Calculated properties

With DD-RSH-CAM, we obtain for substitutional potassium on the carbon site (KC) in zincblende carborundum (remark: this charge state isn't settled) a minimum K–Si interatomic distance in charge state +4 of 2.57 Å, a displacement of K from the lattice site in charge state +4 of 0.05 Å, a minimum K–Si interatomic distance in charge state +3 of 2.59 Å, a displacement of K from the lattice site in charge state +3 of 0.07 Å, a minimum K–Si interatomic distance in charge state +2 of 2.61 Å and a displacement of K from the lattice site in charge state +2 of 0.07 Å.